Task: estimate the r²SCAN+rVV10 result for GeSe (Cmcm, no. 63).
Answer: hole DOS effective mass 0.44 m₀, effective density of states in the valence band at 300 K 7.3e+18 per cm³ and energy separation between the two highest valence bands 1.13 eV

Task: estimate the r²SCAN+rVV10 result for PbInS2Cl (P21/m).
Answer: hole DOS effective mass 2.6 m₀, effective density of states in the valence band at 300 K 1e+20 per cm³ and energy separation between the two highest valence bands 0.23 eV

Task: estimate the r²SCAN+rVV10 result for Na2H4TeO6 (C2/c).
Answer: hole DOS effective mass 26 m₀, effective density of states in the valence band at 300 K 3.4e+21 per cm³ and energy separation between the two highest valence bands 0.00 eV

Task: estimate the r²SCAN+rVV10 result for Cl2S2Sn3 (C2/m, no. 12).
Answer: hole DOS effective mass 1.1 m₀, effective density of states in the valence band at 300 K 3.1e+19 per cm³ and energy separation between the two highest valence bands 0.72 eV

Q: What does r²SCAN+rVV10 give for C8H4CaO4 (P21/c, no. 14)?
A: The hole DOS effective mass is 12 m₀, the effective density of states in the valence band at 300 K is 1e+21 per cm³ and the energy separation between the two highest valence bands is 0.00 eV.

Task: estimate the r²SCAN+rVV10 result for C7H7AgO3S (P21/c, no. 14).
Answer: hole DOS effective mass 5.3 m₀, effective density of states in the valence band at 300 K 3.1e+20 per cm³ and energy separation between the two highest valence bands 0.03 eV

Q: What does r²SCAN+rVV10 give for H2O4Pu (C2/m, no. 12)?
A: The hole DOS effective mass is 11 m₀, the effective density of states in the valence band at 300 K is 8.7e+20 per cm³ and the ΔE to next VB (same spin) is 0.03 eV.

Q: What does r²SCAN+rVV10 give for C7H8KNO3 (P21/c, no. 14)?
A: The hole DOS effective mass is 13 m₀, the effective density of states in the valence band at 300 K is 1.2e+21 per cm³ and the energy separation between the two highest valence bands is 0.00 eV.